compound & space group & system & theory & result & expt. \\
\hline
HgCuInSiS$_{4}$ & No. 82 & fixed AgCuHgSiS$_{4}$ cell & r²SCAN & density of electronic states g(E) within roughly 0.2 eV on either side of the Fermi level 0.431 states/eV per atom & - \\
AuPdRhZr & No. 47 & - & LDA & atomic volume 15.6 A^3/atom & - \\
CdBeSSe & Pmn21 & - & r²SCAN+D3(BJ)-ATM & ε$_{∞}$ (isotropic average) 5.625; isotropically averaged refractive index n(λ → ∞) 2.372 & - \\
Li$_{3}$Cl$_{2}$At & No. 44 & - & PET-MAD-S 1.6 (machine-learned potential) & ΔE$_{f}$ -1.80 eV per atom & - \\
AlVZr$_{2}$N$_{2}$ & No. 44 & fixed Ti$_{2}$VAlN$_{2}$ cell & HSE06 & calculated E$_{g}$ 0.00 eV & - \\
Li2TiF6 & P-31m & - & r²SCAN & density 3.249 g/cm^3; mean nearest-neighbor separation 1.909 Å; cell parameter a 4.841 Å; cell length c 4.425 Å; mean distance between the titanium site and the 6 closest atoms 1.884 Å & a = 4.88, c = 4.55 Å (Li2ZrF6 type, high-pressure phase) \\
BaAgSn & P-6m2 & - & PBEsol & mean Fermi velocity ⟨v$_{F}$⟩ 5.332 10⁵ m/s; G$_{VRH}$ 19.49 GPa; VRH Young's modulus 49.72 GPa; elastic stiffness coefficient c$_{11}$ 91.23 GPa; elastic stiffness coefficient c$_{12}$ 33.65 GPa; elastic stiffness coefficient c$_{13}$ 31.64 GPa & - \\
ZnAgPtPd & No. 139 & - & HSE06 & density of electronic states g(E) within roughly 0.2 eV on either side of the Fermi level 0.215 states/eV per atom & - \\